Calculated properties

| Formula | Space group | experimental value | Theory | Result |
|---|---|---|---|---|
| tetragonal TiNbV | No. 129 | - | DFT-r2SCAN | density 6.39 g/cm³; energy above competing phases 68 meV/atom; cohesive energy 5.23 eV/atom; states at Fermi level 1.01 per eV per atom |
| orthorhombic CsSb2O3Br | No. 42 | - | r2SCAN+rVV10 | density 4.65 g/cm³; cohesive energy 3.94 eV/atom |
| ScF3 | Cmmm | ScF3 (Pm-3m): density 2.5 g/cm³, cohesive energy 5.86 eV per atom (heats of formation) | r2SCAN+rVV10 | density 2.26 g/cm³; cohesive energy 5.94 eV/atom |
| tetragonal UCoGa5 | No. 123 | density 8.88 g/cm³ (HoGa5Co type, single crystal, X-ray density, X-ray diffraction) | DFT-r2SCAN | density 8.93 g/cm³; energy above competing phases -30 meV/atom; cohesive energy 3.86 eV/atom; states at Fermi level 0.46 per eV per atom |
| trigonal LiSn2Te3 | No. 151 | - | DFT-r2SCAN | density 5.89 g/cm³; energy above competing phases 14 meV/atom; cohesive energy 2.95 eV/atom; states at Fermi level 0.54 per eV per atom |
| Gd3InN | Pm-3m | - | DFT-PBE | density 8.55 g/cm³; energy above competing phases -90 meV/atom; cohesive energy 4.68 eV/atom; states at Fermi level 0.56 per eV per atom |
| tetragonal NdCo4B4 | No. 86 | - | DFT-PBE | density 7.43 g/cm³; energy above competing phases -12 meV/atom; states at Fermi level 0.46 per eV per atom |
| tetragonal Rb2CaH4 | No. 139 | - | DFT-r2SCAN | density 2.41 g/cm³; energy above competing phases 4 meV/atom; cohesive energy 2.28 eV/atom |
| hexagonal K2BaTl6 | No. 176 | - | DFT-r2SCAN | density 7.87 g/cm³; cohesive energy 2.06 eV/atom; states at Fermi level 0.57 per eV per atom |
| rhombohedral Ba3Tm4O9 | No. 146 | - | DFT-PBEsol | density 8.00 g/cm³ |
| monoclinic YbNi2H7 | No. 12 | - | DFT-r2SCAN | density 6.49 g/cm³; energy above competing phases 107 meV/atom; cohesive energy 2.99 eV/atom; states at Fermi level 0.37 per eV per atom |
| monoclinic Y4BiO4Cl | No. 12 | - | r2SCAN+rVV10 | density 5.84 g/cm³; energy above competing phases 29 meV/atom; cohesive energy 6.48 eV/atom |
| strontianite (strontium carbonate) | No. 62 | density 3.785 g/cm³ (strontianite, X-ray density from cell) | DFT-r2SCAN | density 3.80 g/cm³; energy above competing phases -455 meV/atom; cohesive energy 6.05 eV/atom |
| AlP3O9 | P-6c2 | AlP3O9 (tetragonal): density 2.779 g/cm³ (298 K) | DFT-r2SCAN | density 2.59 g/cm³; energy above competing phases 22 meV/atom; cohesive energy 5.56 eV/atom |
| MgSc2S4 | Fd-3m | - | DFT-r2SCAN | density 2.66 g/cm³; energy above competing phases -14 meV/atom; cohesive energy 5.15 eV/atom |
| orthorhombic CsAgLaCl5 | No. 46 | - | r2SCAN+rVV10 | density 4.16 g/cm³; cohesive energy 4.02 eV/atom |
| orthorhombic GdU2O6 | No. 44 | - | r2SCAN+U | density 10.13 g/cm³; energy above competing phases 12 meV/atom |
| tetragonal Li2(BF4)F | No. 141 | - | DFT-PBE | density 2.36 g/cm³; energy above competing phases 41 meV/atom; cohesive energy 4.84 eV/atom |
| cubic chromic fluoride (CrF3) | No. 214 | CrF3 (R-3c): density 3.8 g/cm³ (288 to 298 K) | r2SCAN+U | density 2.47 g/cm³; energy above competing phases 103 meV/atom |
| orthorhombic TiMn6Ge6 | No. 71 | - | DFT-r2SCAN | density 7.43 g/cm³; energy above competing phases 48 meV/atom; cohesive energy 3.85 eV/atom; states at Fermi level 0.35 per eV per atom |
| monoclinic Mg(ClO4)2·2H2O | No. 12 | - | r2SCAN+rVV10 | density 2.41 g/cm³; energy above competing phases 51 meV/atom; cohesive energy 3.27 eV/atom |
| monoclinic RuOsAs4 | No. 10 | - | DFT-r2SCAN | density 9.64 g/cm³; energy above competing phases -2 meV/atom; cohesive energy 4.68 eV/atom |
| ZrOsGe | P-62m | - | DFT-r2SCAN | density 11.80 g/cm³; energy above competing phases 21 meV/atom; cohesive energy 6.58 eV/atom; states at Fermi level 0.44 per eV per atom |
| rhombohedral Fe3AlO6 | No. 146 | - | DFT-r2SCAN | density 5.01 g/cm³; energy above competing phases 37 meV/atom; cohesive energy 5.52 eV/atom |